Calculated properties

| formula | space group | functional | remark | result |
|---|---|---|---|---|
| Pd5ZnAl2 | Cmmm, no. 65 | r2SCAN | - | mass density 9.460 g/cc; mean nearest-neighbor separation 2.618 angstrom; lattice parameter along the a axis 7.182 angstrom; unit cell dimension b 8.033 angstrom; c-axis lattice parameter 3.964 angstrom; average nearest-neighbor distance at the 12-coordinate Pd site 2.736 angstrom |
| Ni2InSn3 | P42/mcm, no. 132 | r2SCAN | - | mass density 8.223 g/cc; mean nearest-neighbor separation 2.672 angstrom; lattice parameter along the a axis 6.186 angstrom; c-axis lattice parameter 6.209 angstrom |
| NaNbS2 | P-6m2, no. 187 | HSE06 | - | mass density 4.211 g/cc; mean nearest-neighbor separation 2.574 angstrom; lattice parameter along the a axis 3.385 angstrom; c-axis lattice parameter 7.155 angstrom; average nearest-neighbor distance at the 14-coordinate Na site 3.170 angstrom |
| AgCu2PTe4 | P1, no. 1 | r2SCAN | - | mass density 5.993 g/cc; mean nearest-neighbor separation 2.559 angstrom; lattice parameter along the a axis 7.216 angstrom; unit cell dimension b 7.580 angstrom; c-axis lattice parameter 8.516 angstrom |
| Sc2MoO6 | I-42m, no. 121 | PBEsol | - | mass density 4.327 g/cc; mean nearest-neighbor separation 1.926 angstrom; lattice parameter along the a axis 3.858 angstrom; c-axis lattice parameter 14.54 angstrom; average nearest-neighbor distance at the 6-coordinate Sc site 2.124 angstrom |
| BAlPSb | Pmm2 | r2SCAN | - | mass density 4.189 g/cc; mean nearest-neighbor separation 2.168 angstrom |
| YMnTiSn2 | I-4m2, no. 119 | PBEsol | doubtful | mass density 6.788 g/cc; mean nearest-neighbor separation 2.789 angstrom; lattice parameter along the a axis 4.099 angstrom; c-axis lattice parameter 12.50 angstrom; average nearest-neighbor distance at the 16-coordinate Y site 3.476 angstrom |
| PdNi6Co3Sn2 | P-3m1, no. 164 | PBEsol | - | mass density 9.836 g/cc; mean nearest-neighbor separation 2.464 angstrom; lattice parameter along the a axis 4.104 angstrom; c-axis lattice parameter 10.10 angstrom; average distance from the Co site to its first coordination shell 2.658 angstrom |
| calcium nickel nitride | P4/mmm, no. 123 | PBEsol | - | mass density 4.292 g/cc; mean nearest-neighbor separation 1.998 angstrom; lattice parameter along the a axis 3.534 angstrom; c-axis lattice parameter 3.494 angstrom; average nearest-neighbor distance at the 4-coordinate Ca site 2.499 angstrom |
| Mg4CdHgS6 | P1, no. 1 | HSE06 | - | mass density 3.534 g/cc; mean nearest-neighbor separation 2.464 angstrom; lattice parameter along the a axis 7.022 angstrom; unit cell dimension b 7.023 angstrom; c-axis lattice parameter 7.034 angstrom; average nearest-neighbor distance at the 4-coordinate S site 2.485 angstrom |
| Li3ScAs2 | P-3m1, no. 164 | r2SCAN | - | mass density 3.740 g/cc; mean nearest-neighbor separation 2.557 angstrom; lattice parameter along the a axis 4.126 angstrom; c-axis lattice parameter 6.494 angstrom; average nearest-neighbor distance at the 14-coordinate Sc site 3.082 angstrom |
| Pb2Te3 | P1 | r2SCAN | - | mass density 7.562 g/cc; mean nearest-neighbor separation 2.973 angstrom; lattice parameter along the a axis 6.474 angstrom; unit cell dimension b 6.530 angstrom; c-axis lattice parameter 9.736 angstrom; average distance from the Pb site to its first coordination shell 3.374 angstrom |
| Zr2BiN | P63/mmc, no. 194 | r2SCAN | - | mass density 9.236 g/cc; mean nearest-neighbor separation 2.500 angstrom; lattice parameter along the a axis 3.515 angstrom; c-axis lattice parameter 13.62 angstrom; average nearest-neighbor distance at the 12-coordinate Bi site 3.291 angstrom |
| Nb3Sb2 | R-3m, no. 166 | r2SCAN | - | mass density 8.103 g/cc; mean nearest-neighbor separation 2.874 angstrom; lattice parameter along the a axis 5.850 angstrom; c-axis lattice parameter 21.67 angstrom; average nearest-neighbor distance at the 11-coordinate Nb site 2.943 angstrom |
| Ca2CN2H2 | P-3m1, no. 164 | HSE06 | - | mass density 2.061 g/cc; mean nearest-neighbor separation 1.858 angstrom; lattice parameter along the a axis 3.758 angstrom; c-axis lattice parameter 8.048 angstrom; average nearest-neighbor distance at the 7-coordinate Ca site 2.397 angstrom |
| TaNiSi | Pnma, no. 62 | r2SCAN | - | mass density 11.17 g/cc; mean nearest-neighbor separation 2.394 angstrom; lattice parameter along the a axis 6.185 angstrom; unit cell dimension b 3.669 angstrom; c-axis lattice parameter 7.014 angstrom; average nearest-neighbor distance at the 12-coordinate Ni site 2.652 angstrom |